Calculated properties

r2SCAN meta-GGA predicts that YBaON (space group Pca2₁) has an average QTAIM charge of Ba of 1.44 e, an average QTAIM charge of Y of 1.98 e, an average QTAIM charge of O of -1.48 e and an average QTAIM charge of N of -1.94 e.
r²SCAN+rVV10 gives Sb₂Se₃ (space group Fdd2) an average QTAIM charge of Sb of 0.97 e and an average QTAIM charge of Se of -0.64 e.
r²SCAN+U+rVV10 gives CuPdCl4 (space group C2/m) an average QTAIM charge of Cu of 0.99 e, an average QTAIM charge of Pd of 0.71 e and an average QTAIM charge of Cl of -0.43 e.
r2SCAN meta-GGA predicts that In₂Cu₂SeS₃ (space group C2) has an average QTAIM charge of Cu of 0.50 e, an average QTAIM charge of In of 1.25 e, an average QTAIM charge of Se of -0.77 e and an average QTAIM charge of S of -0.91 e.
r²SCAN+rVV10 predicts that AgRb₂AsS₄ (space group P-1) has an average QTAIM charge of Rb of 0.83 e, an average QTAIM charge of Ag of 0.39 e, an average QTAIM charge of As of 1.19 e and an average QTAIM charge of S of -0.81 e.
r2SCAN meta-GGA gives BaHf15O31 (space group P1) an average QTAIM charge of Ba of 1.53 e, an average QTAIM charge of Hf of 2.72 e and an average QTAIM charge of O of -1.36 e.
r2SCAN meta-GGA gives Sn₂PtPdBa (space group I-4m2) an average QTAIM charge of Ba of 1.34 e, an average QTAIM charge of Pd of -0.68 e, an average QTAIM charge of Pt of -1.12 e and an average QTAIM charge of Sn of 0.23 e.
r2SCAN meta-GGA gives InPd₂Ba (space group R-3m) an average QTAIM charge of Ba of 1.27 e, an average QTAIM charge of Pd of -0.77 e and an average QTAIM charge of In of 0.27 e.
r²SCAN+U gives PdMnBi₂O₆ (space group R3) an average QTAIM charge of Bi of 1.94 e, an average QTAIM charge of Mn of 1.67 e, an average QTAIM charge of Pd of 1.37 e and an average QTAIM charge of O of -1.15 e.
r2SCAN meta-GGA gives NiNb₂Si₂ (space group C2/m) an average QTAIM charge of Nb of 1.04 e, an average QTAIM charge of Ni of -0.93 e and an average QTAIM charge of Si of -0.57 e.
r²SCAN+rVV10 gives SeS (space group P2₁2₁2₁) an average QTAIM charge of Se of 0.26 e and an average QTAIM charge of S of -0.26 e.
r2SCAN meta-GGA gives Ca3AgHf3F20 (space group P63/m) an average QTAIM charge of Ag of 1.33 e, an average QTAIM charge of Ca of 1.71 e, an average QTAIM charge of Hf of 2.94 e and an average QTAIM charge of F of -0.76 e.
r2SCAN meta-GGA gives MnK₂H₅ (space group P4/mmm) an average QTAIM charge of K of 0.82 e, an average QTAIM charge of Mn of 1.13 e and an average QTAIM charge of H of -0.55 e.
r2SCAN meta-GGA gives Ru₂TiHf (space group Fm-3m) an average QTAIM charge of Hf of 1.56 e, an average QTAIM charge of Ti of 1.45 e and an average QTAIM charge of Ru of -1.51 e.
r2SCAN meta-GGA predicts that AgY₅Si₂ (space group I4/mcm) has an average QTAIM charge of Y of 1.38 e, an average QTAIM charge of Ag of -2.64 e and an average QTAIM charge of Si of -2.12 e.
r2SCAN meta-GGA predicts that Au₂Pd₃Ca (space group P6/mmm) has an average QTAIM charge of Ca of 1.52 e, an average QTAIM charge of Pd of -0.21 e and an average QTAIM charge of Au of -0.45 e.
r²SCAN+rVV10 predicts that C₄H₁₃N₃NiO₆V₂ (space group P-1) has an average QTAIM charge of N of -1.12 e, an average QTAIM charge of H of 0.19 e, an average QTAIM charge of Ni of 1.27 e, an average QTAIM charge of V of 2.24 e, an average QTAIM charge of C of 0.33 e and an average QTAIM charge of O of -1.02 e.
r²SCAN+U+rVV10 predicts that Fe₃K₆Br₁₄ (space group P1) has an average QTAIM charge of K of 0.85 e, an average QTAIM charge of Fe of 1.37 e and an average QTAIM charge of Br of -0.66 e.
r2SCAN meta-GGA gives Rh₄HfSc₂Y (space group R-3m) an average QTAIM charge of Y of 1.61 e, an average QTAIM charge of Sc of 1.58 e, an average QTAIM charge of Hf of 1.64 e and an average QTAIM charge of Rh of -1.60 e.
r2SCAN meta-GGA gives Co2NiRh (space group Pmma) an average QTAIM charge of Co of 0.13 e, an average QTAIM charge of Ni of 0.08 e and an average QTAIM charge of Rh of -0.34 e.
r2SCAN meta-GGA predicts that SnPd₂S₃ (space group P-3m1) has an average QTAIM charge of Pd of 0.30 e, an average QTAIM charge of Sn of 1.03 e and an average QTAIM charge of S of -0.55 e.
r2SCAN meta-GGA gives RuScH₃ (space group Cmc2₁) an average QTAIM charge of Sc of 1.75 e, an average QTAIM charge of Ru of -0.34 e and an average QTAIM charge of H of -0.47 e.
r2SCAN meta-GGA gives WNi8Ir2 (space group P-1) an average QTAIM charge of W of 0.84 e, an average QTAIM charge of Ni of -0.01 e and an average QTAIM charge of Ir of -0.38 e.
r2SCAN meta-GGA gives Ni2CuAuZn4 (space group R-3m) an average QTAIM charge of Ni of -0.18 e, an average QTAIM charge of Cu of -0.15 e, an average QTAIM charge of Au of -0.80 e and an average QTAIM charge of Zn of 0.33 e.
r²SCAN+rVV10 gives RbNa2AgBr4 (space group Cmcm) an average QTAIM charge of Rb of 0.84 e, an average QTAIM charge of Na of 0.88 e, an average QTAIM charge of Ag of 0.41 e and an average QTAIM charge of Br of -0.75 e.
r2SCAN meta-GGA gives Ag₃ZrMg₂ (space group P4/mmm) an average QTAIM charge of Mg of 1.55 e, an average QTAIM charge of Zr of 1.28 e and an average QTAIM charge of Ag of -1.46 e.
r2SCAN meta-GGA gives Cu₂RhMg (space group F-43m) an average QTAIM charge of Mg of 1.58 e, an average QTAIM charge of Rh of -1.11 e and an average QTAIM charge of Cu of -0.24 e.
r2SCAN meta-GGA gives Ni₄Nb (space group Imma) an average QTAIM charge of Nb of 1.31 e and an average QTAIM charge of Ni of -0.33 e.
r2SCAN meta-GGA gives AgGaAl4 (space group P21/m) an average QTAIM charge of Ag of -0.73 e, an average QTAIM charge of Ga of -0.69 e and an average QTAIM charge of Al of 0.36 e.
r²SCAN+rVV10 gives Ra₂SeS (space group R-3m) an average QTAIM charge of Ra of 1.48 e, an average QTAIM charge of Se of -1.47 e and an average QTAIM charge of S of -1.50 e.
r2SCAN meta-GGA predicts that AgIr₃Sr₂Sb₄ (space group P-4m2) has an average QTAIM charge of Sr of 1.43 e, an average QTAIM charge of Ir of -1.15 e, an average QTAIM charge of Ag of -0.18 e and an average QTAIM charge of Sb of 0.19 e.
r²SCAN+rVV10 gives C₁₇H₁₁Cl₆NO₄ (space group P-1) an average QTAIM charge of C of 0.37 e, an average QTAIM charge of H of 0.08 e, an average QTAIM charge of O of -1.18 e, an average QTAIM charge of N of -1.30 e and an average QTAIM charge of Cl of -0.21 e.